Computed values

amorphous InGaZnO_x (In/Ga/Zn molar ratio 1/1/4), O atom (bonded to 1 Ga and 2 Zn; to 1 Ga and 3 Zn without the defect; 2.65 Å from the defect) at an O vacancy holding one H (charge -1; as H on metal; the missing O was bonded to 1 In, 1 Ga and 2 Zn; nearest metals Zn at 1.6 Å, In at 1.6 Å, Zn at 2.1 Å, Zn at 2.4 Å and Ga at 2.9 Å) by DFT (r2SCAN) (remark: not checked against measurements; a learned potential made the glass; it may ionize in a larger cell; metals trap two of the electrons, and in HSE06 such forms are almost never as stable as charge +1; without the cell's charged background, about 0.2 eV higher per unit of positive charge; with the core hole its sign may differ) => initial-state O 1s binding energy relative to the average for oxygen in the defect-free film -0.24 eV, O 1s BE shift (initial state only, same atom, defective minus pristine) 0.01 eV
amorphous InGaZnO_x (In/Ga/Zn molar ratio 2/1/2), O atom (bonded to 2 In and 2 Zn; to 1 In and 2 Zn without the defect; 3.60 Å from the defect) at interstitial H (charge -1; as H on metal; nearest metals Zn at 1.6 Å, Zn at 1.7 Å, Ga at 2.8 Å, Zn at 3.3 Å and Ga at 3.3 Å) by DFT (r2SCAN) (remark: not checked against measurements; a learned potential made the glass; usually not the lowest form at this charge; without the cell's charged background, about 0.2 eV higher per unit of positive charge; with the core hole its sign may differ) => initial-state O 1s binding energy relative to the average for oxygen in the defect-free film -0.01 eV, O 1s BE shift (initial state only, same atom, defective minus pristine) 0.09 eV
non-crystalline In-Zn oxide of metal composition In:Zn = 1:3, O atom (bonded to 1 In and 4 Zn; to 1 In and 3 Zn without the defect; 3.47 Å from the defect) at an O vacancy (charge 0; the missing O was bonded to 2 In and 2 Zn; nearest metals In at 1.4 Å, Zn at 2.1 Å, In at 2.7 Å, Zn at 3.2 Å and Zn at 3.3 Å) by DFT (r2SCAN) (remark: not checked against measurements; a learned potential made the glass; includes a lasting rearrangement of the glass; with the core hole its sign may differ) => initial-state O 1s binding energy relative to the average for oxygen in the defect-free film 0.13 eV, O 1s BE shift (initial state only, same atom, defective minus pristine) -0.17 eV
non-crystalline InGaZnO₄, O atom (bonded to 2 In and 2 Ga; 3.39 Å from the defect) at interstitial H (charge +1; as a hydroxyl; nearest metals Zn at 2.5 Å, Ga at 2.5 Å, In at 2.6 Å, Zn at 2.6 Å and In at 2.9 Å) by DFT (r2SCAN) (remark: not checked against measurements; a learned potential made the glass; includes a lasting rearrangement of the glass; without the cell's charged background, about 0.2 eV higher per unit of positive charge; with the core hole its sign may differ) => initial-state O 1s binding energy relative to the average for oxygen in the defect-free film 0.46 eV, O 1s BE shift (initial state only, same atom, defective minus pristine) 0.12 eV
non-crystalline In-Ga oxide of metal composition In:Ga = 1:1, O atom (of a hydroxyl; neighbours Ga at 1.94 Å (which has 4 O), In at 2.15 Å (5 O); H at 0.970 Å; 0.97 Å from the defect) at interstitial H (charge -1; as a hydroxyl; nearest metals Ga at 2.4 Å, In at 2.6 Å, Ga at 2.9 Å, Ga at 3.0 Å and Ga at 3.1 Å) by DFT (r2SCAN) (remark: not checked against measurements; a learned potential made the glass; metals trap two of the electrons, and in HSE06 such forms are almost never as stable as charge +1; includes a lasting rearrangement of the glass; without the cell's charged background, about 0.2 eV higher per unit of positive charge; with the core hole its sign may differ) => initial-state O 1s binding energy relative to the average for oxygen in the defect-free film 0.78 eV, O 1s BE shift (initial state only, same atom, defective minus pristine) 0.76 eV
amorphous InGaZnO_x (In/Ga/Zn molar ratio 3/1/1), O atom (bonded to 3 In; to 3 In and 1 Zn without the defect; 2.49 Å from the defect) at an O vacancy (charge +2; the missing O was bonded to 2 In and 1 Ga; nearest metals Ga at 1.9 Å, In at 2.2 Å, In at 2.2 Å, In at 3.4 Å and In at 3.8 Å) by DFT (r2SCAN) (remark: not checked against measurements; a learned potential made the glass; includes a lasting rearrangement of the glass; without the cell's charged background, about 0.2 eV higher per unit of positive charge; with the core hole its sign may differ) => initial-state O 1s binding energy relative to the average for oxygen in the defect-free film -0.29 eV, O 1s BE shift (initial state only, same atom, defective minus pristine) 0.13 eV
amorphous InGaZnO_x (In/Ga/Zn molar ratio 1/3/6), O atom (bonded to 1 Ga and 2 Zn; 3.73 Å from the defect) at interstitial H (charge -1; as a hydroxyl; nearest metals Zn at 2.5 Å, Zn at 2.5 Å, Zn at 2.6 Å, Zn at 2.8 Å and Zn at 3.0 Å) by DFT (r2SCAN) (remark: not checked against measurements; a learned potential made the glass; it may ionize in a larger cell; metals trap two of the electrons, and in HSE06 such forms are almost never as stable as charge +1; without the cell's charged background, about 0.2 eV higher per unit of positive charge; with the core hole its sign may differ) => initial-state O 1s binding energy relative to the average for oxygen in the defect-free film -0.35 eV, O 1s BE shift (initial state only, same atom, defective minus pristine) -0.03 eV
amorphous InGaZnO_x (In/Ga/Zn molar ratio 1/1/2), O atom (bonded to 1 Ga and 2 Zn; 3.08 Å from the defect) at an O vacancy holding two H (charge +2; as one H on metal and a hydroxyl; the missing O was bonded to 1 In, 1 Ga and 2 Zn; nearest metals In at 2.0 Å, Zn at 2.2 Å, Zn at 2.4 Å, Ga at 2.6 Å and Zn at 3.5 Å) by DFT (r2SCAN) (remark: not checked against measurements; a learned potential made the glass; includes a lasting rearrangement of the glass; without the cell's charged background, about 0.2 eV higher per unit of positive charge; with the core hole its sign may differ) => initial-state O 1s binding energy relative to the average for oxygen in the defect-free film 0.41 eV, O 1s BE shift (initial state only, same atom, defective minus pristine) 0.49 eV
non-crystalline In-Zn oxide of metal composition In:Zn = 1:5, O atom (bonded to 1 In and 2 Zn; 3.12 Å from the defect) at interstitial H (charge +1; as a hydroxyl; nearest metals Zn at 2.5 Å, Zn at 2.5 Å, Zn at 2.5 Å, Zn at 2.6 Å and Zn at 2.7 Å) by DFT (r2SCAN) (remark: not checked against measurements; a learned potential made the glass; without the cell's charged background, about 0.2 eV higher per unit of positive charge; with the core hole its sign may differ) => initial-state O 1s binding energy relative to the average for oxygen in the defect-free film -0.06 eV, O 1s BE shift (initial state only, same atom, defective minus pristine) 0.18 eV
amorphous Ga-Zn oxide (Ga:Zn = 1:2), O atom (bonded to 1 Ga and 3 Zn; 3.14 Å from the defect) at an O vacancy (charge 0; the missing O was bonded to 2 Ga and 2 Zn; nearest metals Ga at 1.6 Å, Ga at 1.7 Å, Zn at 2.6 Å, Zn at 2.8 Å and Zn at 3.3 Å) by DFT (r2SCAN) (remark: not checked against measurements; a learned potential made the glass; includes a lasting rearrangement of the glass; with the core hole its sign may differ) => initial-state O 1s binding energy relative to the average for oxygen in the defect-free film 0.36 eV, O 1s BE shift (initial state only, same atom, defective minus pristine) -0.09 eV
amorphous In-Ga-Zn oxide (In:Ga:Zn = 2:1:1), O atom (bonded to 3 In and 1 Ga; 2.83 Å from the defect) at an O vacancy holding two H (charge 0; as two H on metals; the missing O was bonded to 3 In and 1 Zn; nearest metals In at 2.0 Å, In at 2.2 Å, In at 2.3 Å, Zn at 3.1 Å and Ga at 3.6 Å) by DFT (r2SCAN) (remark: not checked against measurements; a learned potential made the glass; with the core hole its sign may differ) => initial-state O 1s binding energy relative to the average for oxygen in the defect-free film 0.78 eV, O 1s BE shift (initial state only, same atom, defective minus pristine) 0.28 eV
amorphous In-Ga-Zn oxide (In:Ga:Zn = 5:1:6), O atom (bonded to 4 Zn; 2.98 Å from the defect) at interstitial H (charge -1; as a hydroxyl; nearest metals Zn at 2.3 Å, Zn at 2.4 Å, Zn at 2.8 Å, Zn at 2.8 Å and In at 2.8 Å) by DFT (r2SCAN) (remark: not checked against measurements; a learned potential made the glass; it may ionize in a larger cell; metals trap two of the electrons, and in HSE06 such forms are almost never as stable as charge +1; includes a lasting rearrangement of the glass; without the cell's charged background, about 0.2 eV higher per unit of positive charge; with the core hole its sign may differ) => initial-state O 1s binding energy relative to the average for oxygen in the defect-free film 0.40 eV, O 1s BE shift (initial state only, same atom, defective minus pristine) -0.15 eV
amorphous InGaZnO_x (In/Ga/Zn molar ratio 1/3/2), O atom (bonded to 1 In, 2 Ga and 1 Zn; 2.83 Å from the defect) at an O vacancy holding one H (charge -1; as H on metal; the missing O was bonded to 3 Ga and 1 Zn; nearest metals Ga at 2.0 Å, Ga at 2.2 Å, Ga at 2.4 Å, Zn at 2.4 Å and Ga at 3.0 Å) by DFT (r2SCAN) (remark: not checked against measurements; a learned potential made the glass; it may ionize in a larger cell; metals trap two of the electrons, and in HSE06 such forms are almost never as stable as charge +1; includes a lasting rearrangement of the glass; without the cell's charged background, about 0.2 eV higher per unit of positive charge; with the core hole its sign may differ) => initial-state O 1s binding energy relative to the average for oxygen in the defect-free film 0.10 eV, O 1s BE shift (initial state only, same atom, defective minus pristine) -0.19 eV
non-crystalline In-Ga oxide of metal composition In:Ga = 3:1, O atom (bonded to 3 In; 2.79 Å from the defect) at an O vacancy holding two H (charge +2; as one H on metal and a hydroxyl; the missing O was bonded to 2 In and 2 Ga; nearest metals Ga at 2.0 Å, In at 2.2 Å, Ga at 2.2 Å, In at 2.7 Å and Ga at 3.4 Å) by DFT (r2SCAN) (remark: not checked against measurements; a learned potential made the glass; without the cell's charged background, about 0.2 eV higher per unit of positive charge; with the core hole its sign may differ) => initial-state O 1s binding energy relative to the average for oxygen in the defect-free film -0.31 eV, O 1s BE shift (initial state only, same atom, defective minus pristine) 0.11 eV
non-crystalline Ga-Zn oxide of metal composition Ga:Zn = 5:1, O atom (bonded to 3 Ga; 3.00 Å from the defect) at interstitial H (charge -1; as a hydroxyl; nearest metals Ga at 2.4 Å, Ga at 2.6 Å, Ga at 2.6 Å, Ga at 2.8 Å and Zn at 2.8 Å) by DFT (r2SCAN) (remark: not checked against measurements; a learned potential made the glass; it may ionize in a larger cell; metals trap two of the electrons, and in HSE06 such forms are almost never as stable as charge +1; includes a lasting rearrangement of the glass; without the cell's charged background, about 0.2 eV higher per unit of positive charge; with the core hole its sign may differ) => initial-state O 1s binding energy relative to the average for oxygen in the defect-free film -0.43 eV, O 1s BE shift (initial state only, same atom, defective minus pristine) -0.48 eV
amorphous InGaZnO_x (In/Ga/Zn molar ratio 5/1/3), O atom (bonded to 3 In and 1 Zn; 3.06 Å from the defect) at an O vacancy (charge 0; the missing O was bonded to 3 In; nearest metals In at 2.0 Å, Zn at 2.2 Å, In at 2.4 Å, In at 2.5 Å and In at 2.9 Å) by DFT (r2SCAN) (remark: not checked against measurements; a learned potential made the glass; the structure isn't a minimum in HSE06; it may ionize in a larger cell; with the core hole its sign may differ) => initial-state O 1s binding energy relative to the average for oxygen in the defect-free film -0.24 eV, O 1s BE shift (initial state only, same atom, defective minus pristine) -0.01 eV
amorphous In-Ga-Zn oxide (In:Ga:Zn = 3:2:1), O atom (bonded to 1 In, 1 Ga and 1 Zn; 2.40 Å from the defect) at interstitial H (charge +1; as a hydroxyl; nearest metals Ga at 2.4 Å, Zn at 2.5 Å, Ga at 3.1 Å, In at 3.2 Å and Zn at 3.7 Å) by DFT (r2SCAN) (remark: not checked against measurements; a learned potential made the glass; without the cell's charged background, about 0.2 eV higher per unit of positive charge; with the core hole its sign may differ) => initial-state O 1s binding energy relative to the average for oxygen in the defect-free film -0.42 eV, O 1s BE shift (initial state only, same atom, defective minus pristine) 0.24 eV
amorphous Ga2O3, O atom (bonded to 3 Ga; 2.60 Å from the defect) at an O vacancy (charge +2; the missing O was bonded to 3 Ga; nearest metals Ga at 1.8 Å, Ga at 2.2 Å, Ga at 2.4 Å, Ga at 2.4 Å and Ga at 3.2 Å) by DFT (r2SCAN) (remark: not checked against measurements; a learned potential made the glass; includes a lasting rearrangement of the glass; without the cell's charged background, about 0.2 eV higher per unit of positive charge; with the core hole its sign may differ) => initial-state O 1s binding energy relative to the average for oxygen in the defect-free film 0.50 eV, O 1s BE shift (initial state only, same atom, defective minus pristine) 0.49 eV
amorphous InGaZnO_x (In/Ga/Zn molar ratio 2/2/1), O atom (bonded to 2 In and 1 Ga; 3.91 Å from the defect) at interstitial H (charge -1; as H on metal; nearest metals In at 1.9 Å, In at 2.0 Å, In at 2.2 Å, Zn at 2.9 Å and Ga at 3.2 Å) by DFT (r2SCAN) (remark: not checked against measurements; a learned potential made the glass; usually not the lowest form at this charge; without the cell's charged background, about 0.2 eV higher per unit of positive charge; with the core hole its sign may differ) => initial-state O 1s binding energy relative to the average for oxygen in the defect-free film 0.37 eV, O 1s BE shift (initial state only, same atom, defective minus pristine) -0.04 eV
non-crystalline Ga-Zn oxide of metal composition Ga:Zn = 2:1, O atom (bonded to 2 Ga and 2 Zn; 2.98 Å from the defect) at an O vacancy holding one H (charge -1; as H on metal; the missing O was bonded to 3 Ga; nearest metals Ga at 1.8 Å, Ga at 2.4 Å, Ga at 2.5 Å, Ga at 2.6 Å and Zn at 3.0 Å) by DFT (r2SCAN) (remark: not checked against measurements; a learned potential made the glass; metals trap two of the electrons, and in HSE06 such forms are almost never as stable as charge +1; without the cell's charged background, about 0.2 eV higher per unit of positive charge; with the core hole its sign may differ) => initial-state O 1s binding energy relative to the average for oxygen in the defect-free film -0.06 eV, O 1s BE shift (initial state only, same atom, defective minus pristine) -0.15 eV
amorphous In-Ga-Zn oxide (In:Ga:Zn = 1:4:1), O atom (bonded to 2 In and 1 Zn; to 2 In, 1 Ga and 1 Zn without the defect; 3.93 Å from the defect) at an O vacancy holding one H (charge -1; as H on metal; the missing O was bonded to 3 Ga; nearest metals Ga at 1.8 Å, Ga at 2.0 Å, Ga at 2.3 Å, In at 2.8 Å and Ga at 2.9 Å) by DFT (r2SCAN) (remark: not checked against measurements; a learned potential made the glass; metals trap two of the electrons, and in HSE06 such forms are almost never as stable as charge +1; includes a lasting rearrangement of the glass; without the cell's charged background, about 0.2 eV higher per unit of positive charge; with the core hole its sign may differ) => initial-state O 1s binding energy relative to the average for oxygen in the defect-free film -0.34 eV, O 1s BE shift (initial state only, same atom, defective minus pristine) -0.58 eV
amorphous InGaZnO_x (In/Ga/Zn molar ratio 4/1/1), O atom (bonded to 3 In and 1 Zn; 2.96 Å from the defect) at an O vacancy holding one H (charge -1; as H on metal; the missing O was bonded to 3 In and 1 Zn; nearest metals Ga at 1.7 Å, In at 1.7 Å, In at 2.5 Å, In at 2.9 Å and Zn at 3.2 Å) by DFT (r2SCAN) (remark: not checked against measurements; a learned potential made the glass; metals trap two of the electrons, and in HSE06 such forms are almost never as stable as charge +1; without the cell's charged background, about 0.2 eV higher per unit of positive charge; with the core hole its sign may differ) => initial-state O 1s binding energy relative to the average for oxygen in the defect-free film -0.11 eV, O 1s BE shift (initial state only, same atom, defective minus pristine) 0.04 eV
non-crystalline In-Ga oxide of metal composition In:Ga = 1:2, O atom (bonded to 1 In and 2 Ga; 3.15 Å from the defect) at an O vacancy holding two H (charge 0; as two H on metals; the missing O was bonded to 1 In and 2 Ga; nearest metals Ga at 1.9 Å, In at 2.4 Å, In at 3.1 Å, Ga at 3.3 Å and Ga at 3.4 Å) by DFT (r2SCAN) (remark: not checked against measurements; a learned potential made the glass; includes a lasting rearrangement of the glass; with the core hole its sign may differ) => initial-state O 1s binding energy relative to the average for oxygen in the defect-free film -0.67 eV, O 1s BE shift (initial state only, same atom, defective minus pristine) -0.14 eV
amorphous InGaZnO_x (In/Ga/Zn molar ratio 4/2/3), O atom (bonded to 1 In and 3 Zn; 2.94 Å from the defect) at interstitial H (charge -1; as a hydroxyl; nearest metals Zn at 2.3 Å, Zn at 2.5 Å, Zn at 2.7 Å, In at 2.7 Å and In at 2.8 Å) by DFT (r2SCAN) (remark: not checked against measurements; a learned potential made the glass; it may ionize in a larger cell; metals trap two of the electrons, and in HSE06 such forms are almost never as stable as charge +1; without the cell's charged background, about 0.2 eV higher per unit of positive charge; with the core hole its sign may differ) => initial-state O 1s binding energy relative to the average for oxygen in the defect-free film 0.32 eV, O 1s BE shift (initial state only, same atom, defective minus pristine) 0.09 eV
amorphous InGaZnO_x (In/Ga/Zn molar ratio 10/1/1), O atom (bonded to 3 In; 2.97 Å from the defect) at an O vacancy holding one H (charge +1; as H on metal; the missing O was bonded to 4 In; nearest metals In at 2.2 Å, In at 2.2 Å, In at 2.5 Å, In at 3.1 Å and Zn at 3.4 Å) by DFT (r2SCAN) (remark: not checked against measurements; a learned potential made the glass; without the cell's charged background, about 0.2 eV higher per unit of positive charge; with the core hole its sign may differ) => initial-state O 1s binding energy relative to the average for oxygen in the defect-free film -0.27 eV, O 1s BE shift (initial state only, same atom, defective minus pristine) 0.07 eV
amorphous InGaZnO_x (In/Ga/Zn molar ratio 3/1/2), O atom (bonded to 3 In and 1 Ga; 3.18 Å from the defect) at an O vacancy holding one H (charge -1; as H on metal; the missing O was bonded to 1 In, 1 Ga and 2 Zn; nearest metals Zn at 1.9 Å, Ga at 1.9 Å, Zn at 2.4 Å, In at 3.2 Å and Ga at 3.4 Å) by DFT (r2SCAN) (remark: not checked against measurements; a learned potential made the glass; it may ionize in a larger cell; metals trap two of the electrons, and in HSE06 such forms are almost never as stable as charge +1; without the cell's charged background, about 0.2 eV higher per unit of positive charge; with the core hole its sign may differ) => initial-state O 1s binding energy relative to the average for oxygen in the defect-free film 0.25 eV, O 1s BE shift (initial state only, same atom, defective minus pristine) -0.07 eV